Compound  Space group  Functional  Calculated E<sub>g</sub> (direct) [eV]
InYAl<sub>2</sub>N<sub>4</sub>  Pmm2, #25  HSE06@PBE  1.468